First-principles data

r2SCAN+rVV10 run on BaLa5Sb2Te4 in P4/mmm finished: net spin moment = 0.00 Bohr magnetons per atom
HSE run on NiHfO3 in R3c finished: net spin moment = 0.00 Bohr magnetons per atom